At the r²SCAN on r²SCAN+rVV10 geometries level, the reaction Si-O + H2O → Si-OH + H-O of one molecule with one Si-O bond in non-crystalline Na2Si2O5 (at a representative 1.63 Å Si–O bond, with the attacked Si coordinated by 4 O, and the leaving O by 2 Si and 1 Na at 117° and 122° to that bond) (remark: barely checked against measurements; a learned potential made the glass; other bonds change too; probably about 0.2 eV too low, to judge by coupled cluster on molecules; the search is unsure in glasses with a metal; the highest of 2 saddles; a higher saddle may lie on the way) shows a transition-state energy (relative to the free gas and the empty glass) of 1.38 eV.

According to r²SCAN-D4//PBE0-D3(BJ), the gas-phase reaction Mg(NEtMe)2 → Mg(NEtMe) + NEtMe (remark: not checked against measurements) has a bond dissociation enthalpy at 298 K of 263.7 kJ/mol.

According to ωB97M-V//ωB97X-D3(BJ), an intermediate of the gas-phase ligand exchange CuCl + BH3 → CuH + BH2Cl (singlet, with both the old and the new bonds) (remark: not checked against measurements) has an enthalpy at 298 K relative to the separated reactants of -97.4 kJ/mol.

According to ωB97M-V//ωB97X-D3(BJ), gaseous AsOI (name: iodooxoarsenic) has a change in the cation's energy on relaxing from the neutral's geometry of -0.39 eV and a change in the anion's energy on relaxing from the neutral's geometry of -0.29 eV.

At the DFT-LDA level, wurtzite AlN doped with 16.7% Sb on the cation sites (zero stress, one Al40Sb8N48 special quasirandom structure (SQS)) (remark: the same calculation in HSE06 missed its lab check) shows a calculated band gap (counting any defect levels) of 0.53 eV.

According to r2SCAN meta-GGA, an O atom (bonded to 3 In and 1 Ga; 3.07 Å from the defect) at interstitial H (charge -1; as H on metal; nearest metals In at 1.8 Å, In at 1.8 Å, Ga at 2.7 Å, Ga at 3.1 Å and In at 3.2 Å) in amorphous InGaZnO4 (remark: such values missed their lab check; a learned potential made the glass; usually not the lowest form at this charge) has a quadrupole coupling C_Q of ¹⁷O of 1.69 MHz and a field-gradient asymmetry η of 0.80.

According to LAK on r²SCAN geometries, an In atom (bonded to 5 O; 3.88 Å from the defect) at interstitial H (charge -1; as H on metal; nearest metals Ga at 1.6 Å, Ga at 2.0 Å, Ga at 2.4 Å, In at 3.1 Å and Ga at 3.2 Å) in amorphous indium-gallium oxide (1:5 In:Ga) (remark: such values missed their lab check, which had only other elements; a learned potential made the glass; usually not the lowest form at this charge) has a quadrupole coupling C_Q of ¹¹⁵In of 168 MHz.

According to ωB97M-V/SMD//B3LYP-D4, aqueous-phase H2O2 oxidation of the Ge-H bond in the Ge(GeH3)2F-H cluster model of Ge (3 additional explicit water molecules, 1 M etchant, stepwise oxidation) (remark: this method missed its lab check) has an electronic energy of the reactant complex relative to the separated reactants of -31.8 kJ/mol, an electronic energy of the first transition state relative to the separated reactants (Ge-O forms and 2 H transfers) of 15.8 kJ/mol, an electronic energy of the intermediate relative to the separated reactants (adduct) of 13.1 kJ/mol and an electronic energy of the product complex relative to the separated reactants of -421.8 kJ/mol.

According to harmonic transition-state theory on RPBE//rev-vdW-DF2, the reaction Ru(tmm)(CO)3* → Ru(tmm)(CO)2* + CO* on Ru/Si-terminated CsCl-type RuSi(110) (tmm: trimethylenemethane) (remark: the saddle is mainly another motion than the bond's breaking; the reactant is unbound in this method, so this means little) has a log10 of the forward rate constant in s⁻¹ (200 °C) of -3.2, a log10 of the forward rate constant in s⁻¹ (300 °C) of -0.6 and a log10 of the forward rate constant in s⁻¹ (400 °C) of 1.2.

At the r²SCAN+rVV10 level, the reaction H2(g) + Cl* → H* + HCl(g) (exchange with a surface group; the molecule's H atom bonds to the surface group's Cl atom, and the rest of the molecule stays on the surface) at a surface Ga atom on otherwise adsorbate-free GaN(11-20) surface (neighbouring N capped by H, 1.14 nm² simulation cell) (remark: the saddle covers only part of the step) shows a Bader charge of the reacting Ga atom at the transition state of 1.62 e and a Bader charge of the reacting Cl atom at the transition state of -0.66 e.

According to r²SCAN+rVV10, a gain peak (mostly the Si-O stretch of OH bonded to Si; the higher in wavenumber of 2 such) in the infrared difference spectrum (after less before, reacting groups only, field normal to the surface, 20 cm-1 line width) of the step O-SiHCl2* + H2O → O-SiHCl(OH)* + HCl (earlier: SiHCl3 binds at O-H and loses Cl as HCl) on amorphous SiO2 surface carrying 4.1 × 10¹⁴ OH/cm² (1.5 nm² per periodic cell) (remark: such values missed their lab check in r2SCAN+rVV10; one small patch, and a learned potential made the glass; the product may have lower forms) has a harmonic wavenumber of 1025 cm-1.

According to r²SCAN+rVV10, the etch step F(g) → F (on its neighbour Ge), with none of the surface's bonds parted (the first reaction of F• near the Ge-Ge back bond of (*Ge)GeF3; once the site has reacted with 2 F2) on (100)-(2×1) Si0.5Ge0.5 with one F on each dimer atom (1.22 nm² slab cell) (remark: its electronic state is in doubt; one random arrangement of the alloy; the etchant has already bound at the start; the saddle may be that of another motion) has a Ge-F distance at the transition state (a bond that the reaction forms) of 1.94 Å and a lower bound on the transition state's imaginary frequency of 114 cm-1.

At the PBEsol (partly with r²SCAN force constants) + T-matrix and Boltzmann transport level, Cl on the O site in monoclinic Ga2O3 (3-fold O site, two of its bonds to octahedral Ga, q = +1, without phonon-carrier scattering, defect density 1e20 cm⁻³) (remark: the same calculation in r2SCAN missed its lab check on dopants that give free carriers; the longest shear waves are probably too slow) shows a mean phonon-defect scattering rate from the mass change alone (1 THz) of 0.0069 ns⁻¹.

According to r²SCAN+rVV10, a vacuum-separated Hf0.5Zr0.5O2 (011) slab containing 4 cation planes and constructed from the non-centrosymmetric orthorhombic structure (space group Pca2_1) (polar axis c, Hf and Zr in alternate planes, 1×2 cell, with 1 × (O²⁻ added on the positive face and O²⁻ taken off on the negative face) per 75 Å² cell, faces named by its polarization as cut) (remark: not checked against measurements; the film left that phase as it relaxed, and what it became depends on the search) has a change from the bulk in the spacing between cation layers 1 and 2 (counted from the polarization's positive face) of -42.7 %, a change from the bulk in the spacing between cation layers 2 and 3 (counted from the polarization's positive face) of 38.1 % and a change from the bulk in the spacing between cation layers 3 and 4 (counted from the polarization's positive face) of -25.0 %.

At the RPBE//rev-vdW-DF2 level, SiCl3I adsorbed on Si/Ti-terminated C54-TiSi2(131) (axes a < b < c) (remark: the same calculation in rev-vdW-DF2 missed its lab check; an adsorbate has partly split; some starts fell apart, so it may be short-lived) shows an adsorption energy (negative if bound) of -0.79 eV and a formation energy (against HCl(g), SiH4(g), HI(g) and H2(g)) of -3.41 eV.

According to scalar-relativistic CCSD(T), a pair of neutral Y and Rh atoms in vacuum (energies in the center-of-mass system, collision at zero impact parameter, lowest state found) (remark: not checked against measurements) has a distance of closest approach (at 100 eV) of 1.118 Å, a distance of closest approach (at 300 eV) of 0.906 Å and a distance of closest approach (at 3000 eV) of 0.4755 Å.